DFT results

Compound  Symmetry  Functional  Largest spin moment on one atom [μB]
Gd3RbK2S6  C2/m  B1WC  6.846